Within PET-OMat-S+D3(BJ) (machine-learned potential), orthorhombic Ge₂HfO₁₆SiSn₄ (space group Fmmm) is found to have a volume per atom of 11.1 Å3/atom.